formula	space group	functional	mean electron effective mass [m_e]
triclinic Si$_{2}$Bi$_{3}$PO$_{14}$	P1, triclinic	revPBE+D3(BJ)	0.69